Calculated properties

TASK run on B_Si near the Si₃N₄/Si(001) interface, 9.3 Å into the Si from interface 1 (remark: one site in one model; shallow levels aren't counted) finished: stable charge across the gap of Si = -1 e
r²SCAN run on O vacancy near the interface of HfO2/SiO2 on Si(001) (model 2), 2.6 Å into the amorphous SiO2 from interface 1, the upper (001) face of Si against SiO2 (remark: one site in one model; shallow levels aren't counted) finished: stable charge across the gap of Si = 0.00 e
HISS run on near-interface O interstitial in SiO₂/Si(110), 0.5 Å into the Si from interface 2, bonded to 2 Si at charge 0 (remark: one site in one model; shallow levels aren't counted) finished: stable charge across the gap of Si = 0.00 e
HISS run on complex of one oxygen vacancy and 2 hydrogen atoms near the interface of Si₄O₅N₂ on Si(001), 1.5 Å into the amorphous Si4O5N2 from interface 1 (remark: one site in one model; shallow levels aren't counted) finished: stable charge across the gap of Si = 0.00 e